Calculated properties

## W2C (P-31m), Zr migration by the vacancy mechanism, on W's site, paired with a vacancy of W
PBEsol on r²SCAN geometries results
remark: not checked against measurements
binding energy of the solute–vacancy pair (positive values mean binding): 0.08 eV

## W (Im-3m, cubic), ordered alloy with vanadium at a site fraction x = 1/16 on the tungsten sublattice, W15V cell in Pm-3m, no net charge, uniaxial-stress tension in [100], other stress components zero
DFT (PBEsol) results
remark: not checked against measurements; earlier instabilities weren't tested; too small to tell from the k-mesh's error
change in ideal tensile strength relative to the pure host: 1.8 %

## RuO2 (P4_2/mnm, tetragonal), cleavage along the (100) plane, rutile form, two oxygen-terminated surfaces, layer spacing at the cut 0.50 Å before cleavage
DFT (r2SCAN) results
remark: not checked against measurements; alternating moments, which are left out, would lower it
unrelaxed work of separation (both surfaces combined): 4.37 J/m2
σ_max of the rigid traction–separation curve: 37.3 GPa
opening displacement at peak traction: 0.45 Å
rigid W_sep per broken bond: 1.90 eV

## MoC (P-6m2, hexagonal), Hf-for-Mo substitution, chemical-potential range limited by precipitation of the pure elements or by vacancies forming spontaneously, without other compounds as competing phases
RPBE on r²SCAN geometries results
remark: not checked against measurements
Hf impurity formation energy in the Mo-rich limit, referenced to bulk Hf: 0.61 eV
Hf impurity formation energy in the C-rich limit, referenced to bulk Hf: 0.24 eV

## Si (Fd-3m, cubic), Ag_i at the Lomer dislocation, Burgers vector 1/2⟨110⟩, line along ⟨110⟩, glide plane (001), core structure: 5/7 ring, one defect per 15.4 Å of line
DFT (r2SCAN) results
remark: the crystal between the cell's cores is strongly sheared
nearest-neighbor distance of Ag in bulk, q = +1: 2.50 Å
Lowdin charge of Ag, bulk defect in charge state +1: 0.88 e

## monoclinic Hf0.5Zr0.5O2 (P21/c) alloyed with Ti at 12.5% of the metal sites, in-plane cell vectors of the polar phase's (001) plane scaled by -2% biaxial strain, own orientation of lowest energy, one special quasi-random Hf14Zr14Ti4O64 cell
DFT (r2SCAN) results
remark: not checked against measurements
theoretical band-gap energy (counting any defect levels): 3.46 eV

## HCl-loaded (6.1 per nm²) GaN(10-10) with one OH bound to each top Ga and one H bound to each top N, 0.99 nm² supercell
r²SCAN+rVV10 results
remark: a rebuilt layer, which a real surface needn't reach
mean Bader charge before modification of surface N bonded to 1 H of the added atoms: -1.61 e
avg. Bader partial charge, surface N carrying 1 added H, after modification: -1.47 e
average backbond length to Ga before the modification for surface N bound to 1 of the added H (intact backbonds only): 1.938 Å
average length of the unbroken N–Ga back bonds after surface modification, for surface N atoms with 1 added H attached: 1.942 Å

## near-interface N_O in an a-HfO2/a-InGa3Zn2O8 stack, 1.5 Å into the amorphous InGa3Zn2O8 from interface 1, at a site bonded to 2 Ga + 1 Hf, Fermi level at the VBM of amorphous InGa3Zn2O8, against N2 molecules and O2 molecules
hybrid DFT (HSE06) results
remark: one site in one model; a nearby site is lower; a lower state of another sort isn't counted; includes a wider rearrangement of the stack; not converged with the cell's size; an unsure charge correction; not checked against measurements
defect formation energy E_f for q = +3: -3.84 eV

## MoBr4* → MoBr3* + Br* on Mo(110) precovered with 14.3 Al/nm², supercell area of 1.12 nm²
harmonic transition-state theory on RPBE//rev-vdW-DF2 results
remark: it may split as it lands; may be too fast, as any rise to the separated fragments isn't counted
log10 of the rate constant of the forward reaction in s⁻¹ at 200 °C: 11.3
log10 of the rate constant of the forward reaction in s⁻¹ at 300 °C: 11.5
log10 of the rate constant of the forward reaction in s⁻¹ at 400 °C: 11.7

## amorphous In-Ga-Zn-O (In:Ga:Zn = 1:3:6), Ga atom (neighbours O at 1.86, 1.88, 1.93 and 2.17 Å; H at 1.63 Å; nearest metal Zn at 2.89 Å; 1.63 Å from the defect) at an O vacancy holding one H (charge -1; as H on metal; the missing O was bonded to 1 In, 1 Ga and 2 Zn; nearest metals Zn at 1.6 Å, Zn at 1.8 Å, Ga at 2.2 Å, In at 2.3 Å and Zn at 2.6 Å)
r²SCAN ΔSCF results
remark: not checked against measurements; a learned potential made the glass; it may ionize in a larger cell; metals trap two of the electrons, and in HSE06 such forms are almost never as stable as charge +1; without the cell's charged background, about 0.2 eV higher per unit of positive charge
XPS chemical shift ΔE_b of the Ga 2p level relative to its mean in the defect-free film: -0.32 eV

## gaseous TaCl4(NEtMe), name: tetrachloro(ethylmethylamido)tantalum
binary-encounter-Bethe (BEB) theory on G0W0 levels//ωB97X-D3(BJ) results
remark: not checked against measurements
total electron ionization (EI) cross-section maximum: 29.3 Å²
electron kinetic energy at the ionisation cross-section peak (E_peak): 70 eV

## zinc-blende GaAs (F-43m), Sb on Ga's site, net spin 0 μB at charge +2 and 1 μB at charge +1
HISS results
remark: such values missed their lab check
E(q = +2, R_eq of q = +1) − E(q = +2, R_eq of q = +2): 0.20 eV
mean number of phonons emitted (Huang–Rhys factor) on relaxing in charge state +2 from the charge +1 geometry: 10
effective phonon energy at charge +2, +2/+1 configuration coordinate: 20 meV
E(q = +1, R_eq of q = +2) − E(q = +1, R_eq of q = +1): 0.20 eV
mean number of phonons emitted (Huang–Rhys factor) on relaxing in charge state +1 from the charge +2 geometry: 10
effective phonon energy at charge +1, +2/+1 configuration coordinate: 19 meV

## surface reaction Mo(NH3)Br3(ads) → MoBr3(ads) + NH3(ads) on Mo/N-terminated β-Mo2N(001)
harmonic transition-state theory on optB88-vdW//rev-vdW-DF2 results
remark: the same calculation in rev-vdW-DF2 missed its lab check on barriers; the barrier may be far too high, as the path may not begin at the reactant's lowest pose; a reactant or product has no intact minimum; further bonds break past the saddle
log10 of the rate constant of the forward reaction in s⁻¹ at 200 °C: 7.5
log10 of the rate constant of the forward reaction in s⁻¹ at 300 °C: 8.5
log10 of the rate constant of the forward reaction in s⁻¹ at 400 °C: 9.1

## wet-etch step in which aqueous OH⁻ breaks the Y-O bond of the Y2O3 cluster model YCl2(H2O)-OY(OH)2(H2O), hydrolysis reaction, 3 additional explicit waters, etchant concentration 1 mol/L
PBE0-D3(BJ)/SMD//B3LYP-D4 results
remark: this method missed its lab check; the change with temperature is unreliable; the metal has fewer neighbors than in many solids, so may react far more easily than its film; the metal may hold too few waters; ωB97M-V's barriers on metals are below measured ones; forms with a further bridge, which can be much lower, were left out
log10 k (Eyring, per bond, k in s⁻¹, 80 °C, 1 M etchant): 5.3

## nitrogen vacancy with an added fluorine atom near the interface of Si3N4 deposited on the polar faces of Al0.25Ga0.75N, a-Si3N4, 1.2 Å from interface 1 on metal-polar Al0.25Ga0.75N(0001)
hybrid DFT (HSE06) results
remark: one site in one model; shallow levels aren't counted
stable charge state at the VBM of Al0.25Ga0.75N: 2 e
stable charge state for the Fermi level at the Al0.25Ga0.75N conduction band minimum: 0.00 e

## bare (111)-oriented gold surface, ordered monolayer of the amine C12H27N (R-NH2 → RNH2*, R = dodecyl), 5.49 molecules per square nanometre, with 2 in the computational cell
r²SCAN+rVV10 on rev-vdW-DF2 geometries results
remark: not checked against measurements; without the herringbone reconstruction
work function of the surface without the monolayer: 5.28 eV

## amorphous GeSe2, reaction Se-Se + CH3OH → Se-OCH3 + H-Se of one molecule with one Se-Se bond, at one 2.31 Å bond picked for a low product, with the attacked Se bonded to 1 Se and 1 Ge, and the leaving Se to 1 Se and 1 Ge at an angle of 108° to the bond
r²SCAN+rVV10 results
remark: not checked against measurements; a learned potential made the glass
energy of the unreacted molecule adjacent to the bond vs. the isolated molecule and guest-free glass: -0.50 eV

## Mg3CdTe4 (P-43m), Ni on Mg's site, an ordered alloy
DD-RSH-CAM results
remark: this method missed its lab check on levels
full width at half maximum of the emission band at 300 K for hole capture at charge -1: 0.25 eV

## surface-fluorinated monoclinic HfO2(-111) (F coverage: 18.3 atoms/nm²), reaction Hf(CH3CN)2* + 4 F* → Hf vacancy + HfF4(CH3CN)2(g) at a top Hf atom (originally bonded to 6 F; already out on the surface, 6.3 Å from its lattice site), restructured surface, 1.31 nm² supercell
HSE06-D3(BJ)//r²SCAN+rVV10 results
remark: not checked against measurements; the surface has many rebuilt forms, and lower ones may exist; the surface is metastable, as it has a lower form
desorption energy (E_des) of the etch product: 4.01 eV

## zinc blende GaN co-doped with 12.5% Mg and 12.5% Sn on the cation sites, 0 GPa, Ga36Mg6Sn6N48 quasirandom supercell, single configuration
r²SCAN+rVV10 results
remark: the same calculation in HSE06 missed its lab check
theoretical band-gap energy (counting any defect levels): 1.43 eV

## layer of (100)-oriented o-Hf0.5Zr0.5O2 with an amorphous SiO2 underlayer, Hf atom (bonded to 7 O at 2.03 to 2.57 Å; 3.7 Å from the defect's centre; 1.0 Å into the orthorhombic Hf0.5Zr0.5O2 from the interface) at an O vacancy with added 2 H (charge +4; 0.7 Å into the amorphous SiO2 from the interface) in a stack
PBEsol ΔSCF on HSE06 geometries results
remark: atoms' shifts narrowly missed their lab check; one small model of the interface; the alloy is an ordered stand-in; the passivant doesn't stay bonded at the defect; the frozen core made Hf's shifts 21% too large in test molecules
ΔE_B(Hf 4f) relative to the mean defect-free o-Hf0.5Zr0.5O2 line: 1.53 eV
ΔE_IS(Hf 4f) relative to the mean line in defect-free o-Hf0.5Zr0.5O2: 1.43 eV
Hf 4f core-level shift due to final-state effects, taking as reference the mean line inside the defect-free orthorhombic Hf0.5Zr0.5O2 film: 0.10 eV

## non-crystalline Ga-Zn oxide of metal composition Ga:Zn = 2:1, O atom (bonded to 2 Ga and 2 Zn; 2.74 Å from the defect) at an O vacancy holding one H (charge +1; as H on metal; the missing O was bonded to 2 Ga and 1 Zn; nearest metals Ga at 1.7 Å, Zn at 2.0 Å, Ga at 2.5 Å, Zn at 2.9 Å and Ga at 3.1 Å)
HSE06 on r²SCAN geometries results
remark: such values missed their lab check; a learned potential made the glass; includes a lasting rearrangement of the glass
C_Q(¹⁷O): -4.23 MHz

## non-crystalline In-Ga oxide of metal composition In:Ga = 3:1, metal atom (of those within 4 Å) whose 1s level changes most at interstitial H (charge +1)
HSE06 ΔSCF on r²SCAN geometries results
remark: not checked against measurements; a learned potential made the glass; without the cell's charged background, about 0.2 eV higher per unit of positive charge; some sites include a lasting rearrangement of the glass
ΔE_B(In 3d) relative to the In average in the defect-free film (mean of 25 sites where the atom is In): 0.19 eV
lowest shift in In 3d core-electron binding energy (ΔCEBE) among 25 indium sites, measured from the indium mean in the defect-free film: -0.46 eV
ΔBE(In 3d) relative to the In mean in the defect-free film (max of 25 In sites): 0.79 eV
site-averaged In 3d CLS in 5-fold oxygen coordination (8 sites, site BE minus mean In BE in the defect-free film): 0.27 eV
site-averaged In 3d CLS in 6-fold oxygen coordination (15 sites, site BE minus mean In BE in the defect-free film): 0.13 eV

## ZrC (Fm-3m, cubic), K-for-Zr substitution, chemical-potential range limited by precipitation of the pure elements or by vacancies forming spontaneously, without other compounds as competing phases
PBEsol on r²SCAN geometries results
remark: not checked against measurements
K impurity formation energy in the Zr-rich limit, referenced to bulk K: 8.71 eV
K impurity formation energy in the C-rich limit, referenced to bulk K: 7.74 eV

## SiHN(C(CH3)(NCH3))(CH3)* → Me-amd* + SiH* step on NiSi(010) (Ni/Si termination, axes b < a < c), Me-amd: N,N'-dimethylacetamidinate
r²SCAN+rVV10//rev-vdW-DF2 results
remark: not checked against measurements
ΔE_r (each adsorbed species calculated separately): -0.59 eV

## non-crystalline Ga-Zn oxide of metal composition Ga:Zn = 1:1, Ga atom (bonded to 4 O at 1.82 to 1.88 Å) (the highest in coupling of 3 such), quenched, defect-free, sample ID 5
HSE06 on r²SCAN geometries results
remark: such values missed their lab check; a learned potential made the glass
quadrupole interaction constant C_Q of the ⁷¹Ga nucleus: 9.7 MHz

## gas-phase dissociative ionization e⁻ + NbCl4(NEtMe) → NbCl4⁺ + NEtMe + 2 e⁻
r²SCAN-D4//ωB97X-D3(BJ) results
remark: not checked against measurements
thermochemical threshold E_th(0 K): 10.05 eV

## bare anatase TiO2(101), reaction SiH3(NiPr2) → SiH3* + NiPr2* (dissociative adsorption), cell area 1.16 nm²
transition-state theory on rev-vdW-DF2//r²SCAN+rVV10 results
remark: r2SCAN+rVV10 missed its lab check on barriers
log10 k for the surface reaction of the adsorbed reactant (k in s⁻¹, 100 °C): 3.7
log10 k for the surface reaction of the adsorbed reactant (k in s⁻¹, 200 °C): 5.6
log10 k for the surface reaction of the adsorbed reactant (k in s⁻¹, 300 °C): 6.8
log10 k for the surface reaction of the adsorbed reactant (k in s⁻¹, 400 °C): 7.6

## gas-phase abstraction Ru(Me-amd)2(CO)2 + OH → Ru(CH3NC(CH2)NCH3)(Me-amd)(CO)2 + H2O, Me-amd: N,N'-dimethylacetamidinate
transition-state theory with Eckart tunneling on PBE0-D3(BJ)//ωB97X-D3(BJ) results
remark: not checked against measurements
log10 k at 100 °C (high-pressure limit, k in cm³ molecule⁻¹ s⁻¹): -11.4
log10 k at 200 °C (high-pressure limit, k in cm³ molecule⁻¹ s⁻¹): -11.8
log10 k at 300 °C (high-pressure limit, k in cm³ molecule⁻¹ s⁻¹): -11.9
log10 k at 400 °C (high-pressure limit, k in cm³ molecule⁻¹ s⁻¹): -12.0

## Sn in fcc Rh (at the Σ3 (111)[1-10] coherent twin STGB), substituted for Rh, areal solute concentration 3.2 atoms/nm²
r²SCAN + Landauer transport results
remark: this method missed its lab check on pure metals' clean boundaries; the solute hardly binds there; the solute's site lies off the boundary plane; may not be converged
increase in resistance-area product over the clean boundary: 0.227 fΩ m²
AR: 0.300 fΩ m²
mean reflection coefficient for electrons: 39.9 %
G/A (Landauer): 1.330 ×10¹⁵ S/m²

## α-cristobalite SiO2(101) with 4.9 single silanols per nm², band of the symmetric N-C stretch of CH2 bonded to C and N (mixed with the Si-N stretch of N bonded to two C and Si; C-C stretch of CH3 bonded to C; one mode per cell) at the reacting site after the step O-H* + SiMe3(NEt2) → O-SiMe2(NEt2)* + CH4, 1.6 nm² cell
DFT (PBEsol) results
remark: not checked against measurements; the product may have lower forms
I_IR per cell (E ⊥ surface): 0.5 km/mol

## Ni2Al3 (P-3m1), Bi on Al's site, the lowest of the inequivalent sites, rich limits set by the pure elements or spontaneous vacancies, ignoring other compounds
optB86b-vdW on r²SCAN geometries results
remark: not checked against measurements
Bi impurity formation energy in the Ni-rich limit, referenced to bulk Bi: 0.92 eV
Bi impurity formation energy in the Al-rich limit, referenced to bulk Bi: 1.95 eV